- NaLaIn2Cl6 [R3]: HSE06 theoretical band gap 4.71 eV
- TaFe4Au [F-43m]: r²SCAN (remark: doubtful) volume 13.4 Å³/atom